| Crystal | Space group | System | Method | Remark | Result |
|---|---|---|---|---|---|
| PtAgCu₂ | P4/mmm, tetragonal | point defect Ni_Ag, substituted fraction x = 1/8 | r²SCAN | - | substitution energy 0.49 eV |
| OsO₂Cl₂ | I4/mmm, tetragonal | free-standing 2D crystal, 3-layer stack | HSE06+D3(BJ) | doubtful | largest spin moment on one atom 0.474 μB |
| B2 NiMn | Pm3̄m, cubic | point defect Ta_Ni, substituted fraction x = 1/16 | r²SCAN | - | density of states within about 0.4 eV of the Fermi level 0.442 states/eV per atom; spin polarisation near the Fermi level -24.68 %; net spin moment of the cell 72.85 μB; largest spin moment on one atom 3.861 μB |
| PtNi₄CuAl₄ | Amm2, orthorhombic | (010) slab, 5.7 Å thick layer | GGA-PBEsol | - | density of states within about 0.2 eV of the Fermi level 0.594 states/eV per atom |
| Sr₂MgSn | Fm3̄m, cubic | (110) slab, 8.5 Å thick layer | r2SCAN+D3(BJ)-ATM | - | surface energy 0.65 J/m² |
| Co₂PtNi₂ | - | (001)-oriented film, approximately 8 Å in thickness, {110}-oriented in the parent tetragonal frame, palladium in place of the outermost cobalt | r²SCAN | - | work function 4.35 eV |
| Mo₂CoNi | P4/mmm, tetragonal | - | r²SCAN | - | density of states within about 0.4 eV of the Fermi level 0.729 states/eV per atom; spin polarisation near the Fermi level 16.32 %; largest spin moment on one atom 1.238 μB |
| NbWMoS6 | P3m1 | - | r2SCAN+D3(BJ) | - | lattice constant a 3.224 Å; lattice constant c 18.24 Å |